compound  symmetry  case  theory  remark  electron effective mass [m_e]  experiment
MgZn4S3Se2  R3m  -  r²SCAN  -  0.18  -
Cu2NbO6V  R3  -3% uniaxial strain along [0001]  EV93  doubtful  2.95  -
AgBi2S3F  P21/m  -  EV93  -  0.48  -
ordered Mg0.25Hg0.25Zn0.25Cd0.25S  Cm  -  HSE06  -  0.18  -
alpha-quartz silica  P3221  -  MVS  doubtful: the differences between the cells may be largely numerical noise or rounding  0.52  SiO2 (amorphous): electron mass = 0.5 m_e (film, tunnelling effective mass, thermally grown thin oxide, Fowler-Nordheim tunnelling)
ordered Mg0.75Hg0.25Te0.25Se0.75  Imm2  -  r²SCAN  -  0.18  -
C14H12N2S4  P-1  -  HSE06+D3(BJ)  doubtful  2.17  -
ordered AgIn0.5Al0.5S0.5Se1.5  P1  -  PBEsol  -  0.09  -
vacancy-ordered double perovskite cesium hexachloroplatinate  -  +1.6% uniaxial strain along [110], other dimensions held  PBEsol  doubtful  0.85  -
ordered Zn0.5Cd0.5GePAs  C2  +3% shear strain between [010] and [100]  HSE06  -  0.08  -
O12Sc6W  R-3  at 4.5 GPa  LAK  doubtful  4.77  -
boron phosphide  P63/mmc  -0.75% biaxial strain in the (0001) plane  GFN1-xTB (tight binding)  doubtful  0.26  unstrained BP (zincblende, F-43m): electron mass = 0.67 m_e (300 K)
ordered GaSe0.625S0.375  P3m1  -  rVV10  -  0.11  -
NNa9Te3  Pm-3m  -  HSE06  -  0.19  -
CdCuGaS3  Cc  P1 order with 71% unlike pairs  r2SCAN+D3(BJ)  -  0.15  -
AuCl4Tl  C2/m  -  r2SCAN+rVV10  -  0.94  -
Hg2Pb3S8Sn3  Cm  -  PBEsol  doubtful: the gap is so narrow that the bands may be inverted  0.18  -
Hf2LuNbO8  I-4m2  -  LMBJ  -  1.50  -
C5H8Te3  C2/c  at 4 GPa  r2SCAN+D3(BJ)  -  0.45  -
theta-Al2O3  C2/m  +3.6% uniaxial strain along [100], other dimensions held  PBEsol  -  0.36  -
aluminum tetraoxycarbide  Cmc21  -  LDA  -  0.40  -
Ba2BiO6Sc  R-3  on the lattice of Pb2ScBiO6  TPSS  -  0.54  -
ordered MgS0.25Se0.75  Amm2  +2.4% biaxial strain in the (001) plane  r²SCAN  -  0.24  -
HfS6SnTi  R-3  R-3 order with 100% unlike pairs  TM  -  0.82  -